Calculated properties

compound & symmetry & theory & remark & result \\
\hline
MgBa$_{3}$Ge$_{2}$ & Pn$\bar{3}$m, #224 & DFT (PBEsol) & - & calculated bandgap energy 0.00 eV \\
Pb$_{3}$GeO$_{8}$ & R$\bar{3}$, #148 & HSE06 hybrid DFT & - & calculated bandgap energy 0.26 eV \\
GaIn$_{4}$P$_{2}$Sb$_{3}$ & R3m, #160 & TM & doubtful: the cell isn't fully relaxed & mean atomic volume 29.4 Å³/atom \\
LaZnN & P42/mmc & HSE06 hybrid DFT & - & N(E) within ~0.2 eV of E$_{F}$ 0.431 states/eV per atom \\